Ca4CuAg3Te4F4 [#121]
functional: HSE
remark: doubtful: it includes the strain energy of another functional's geometry
enthalpy of mixing ΔH_mix from the P4/nmm end members CaCuTeF and CaAgTeF: 8.549 meV atom⁻¹